Simulation summary

transition-state theory on r2SCAN+rVV10 predicts that the reaction [C4H12NSi]* + Ru(dmbd)(CO)3 → [C4H12NSi]Ru(dmbd)(CO)2* + CO (Ru(dmbd)(CO)3 = tricarbonyl(2,3-dimethylbutadiene)ruthenium) at a full inhibitor layer of bis(dimethylamino)dimethylsilane (bound by SiMe2(NMe2)2 + H* → SiC4H12N* + C2H7N; 2.1 per nm²), less one molecule per cell, on amorphous SiO2 with 4.1 OH per nm² (1.45 nm² cell, gas at 10 Pa) (remark: not checked against measurements; a higher saddle may lie on the way; an unconfirmed saddle; one patch of a glass that a learned potential made; the reference layer relaxed to a lower form; the slab has a lower form; with estimated vibrations) has a log10 of the net rate per site in s⁻¹, ignoring competing reactions (150 °C) of -19.5, a log10 of the net rate per site in s⁻¹, ignoring competing reactions (250 °C) of -16.5 and a log10 of the net rate per site in s⁻¹, ignoring competing reactions (350 °C) of -14.4.
r2SCAN+rVV10 predicts that the reaction Si-OH + HF → Si-F + H2O of one molecule with one Si-OH bond in a-SiO₂ (1 OH per 6 Si, Si₃₆O₇₅H₆ supercell) (attack at Si with 4 O nearest neighbors, breaking a typical 1.61 Å bond to O, which has 1 H and 1 Si as neighbors and a bond angle of 119°) (remark: barely checked against measurements; the glass is a bond-switching model; probably about 0.2 eV too low, to judge by coupled cluster on molecules; a higher saddle may lie on the way) has a transition-state energy (relative to the free gas and the empty glass) of 0.65 eV and an activation barrier (from the molecule's lowest state beside the bond) of 1.07 eV.
PBEsol + Boltzmann transport with a constant mean free path gives Zr2Ni2Sn [P4/mbm] (r2SCAN structure) (remark: not checked against measurements) a transverse orbital magnetoresistance Δρ/ρ (averaged over three axes, with field times mean free path at 100 T nm) of 1.1 %, a transverse orbital magnetoresistance Δρ/ρ (averaged over three axes, with field times mean free path at 1000 T nm) of 41 %, a longitudinal orbital magnetoresistance Δρ/ρ (averaged over three axes, with field times mean free path at 100 T nm) of 0.68 % and a longitudinal orbital magnetoresistance Δρ/ρ (averaged over three axes, with field times mean free path at 1000 T nm) of 21 %.
LC-ωPBE-D3(BJ)/SMD//B3LYP-D4 predicts that the aqueous cleavage of the Ga-O bond of Ga(OH)2(H2O)-OGa(OH)2(H2O) (a cluster model of Ga2O3) by NH3 (3 further explicit waters, etchant at 1 mol/L, a path on which the metal first binds the new group) (remark: this method missed its lab check; the metal has fewer neighbors than in many solids, so may react far more easily than its film; the metal may hold too few waters; ωB97M-V's barriers on metals are below measured ones; forms with a further bridge, which can be much lower, were left out) has a Gibbs energy barrier at 25 °C (largest rise from the reactants or any minimum reached first) of 40.5 kJ/mol and a log10 of the Eyring rate per bond in s⁻¹ (25 °C, 1 mol/L of etchant) of 5.7.
r2SCAN+rVV10 predicts that TiCl₄ precursor or reactant on an unpassivated monoclinic HfO₂(001) surface (0.95 intact molecules per nm²) (remark: the surface is metastable, as it has a lower form; at best metastable, as a reacted form is lower in r2SCAN+rVV10) has a deformation energy of the surface of 1.88 eV, a deformation energy of the adsorbate of 2.17 eV, an interaction energy of the deformed adsorbate and surface of -7.06 eV, a nonlocal dispersion term of the adsorption energy of -0.64 eV, a zero-point energy change on adsorption of 0.04 eV and a highest harmonic wavenumber of the adsorbate of 793 cm-1.
r2SCAN+rVV10 gives a short-circuited Ir(001)/BaTiO₃(001)/Ir(001) capacitor with a tetragonal P4mm film (16 cation planes thick, ending in TiO2 below and BaO above, fcc Ir strained to fit the film, abrupt single-domain model, polarized away from the top interface, at the interface that the polarization points away from) (remark: not checked against measurements) a distance from the film's outermost cations to the electrode's first plane of 2.67 Å, a buckling of the electrode's first plane of 0.29 Å, a Bader charge of the nearer half of the electrode of 0.21 e/nm², a mean Bader charge of the film's outermost O of -1.20 e and a greatest height of the film's O beyond its outermost cations of 0.41 Å.
B3LYP-D4/C-PCM gives the second intermediate in the aqueous cleavage of the Si-N bond of SiF3-N(SiH3)2 (a cluster model of silicon nitride) by water (helped by NH4⁺) (3 further explicit waters, etchant at 1 mol/L, associative path; at this point: adduct) a Si-N distance (bond to the leaving group) of 1.741 Å, a Si-O distance (new bond) of 1.690 Å and an angle between the new bond and the bond to the leaving group of 124 degrees.
r2SCAN+rVV10 predicts that a free-standing (110) film of 5 cation layers cut from zinc blende (F-43m) AlN (indexed on a 4.4 × 4.4 × 4.4 Å cell, bare) (remark: not checked against measurements; the k-mesh can miss a band edge) has an ionisation energy (mean of both faces) of 5.66 eV, an electron affinity (mean of both faces) of 2.87 eV and a calculated band gap (counting any surface states) of 2.79 eV.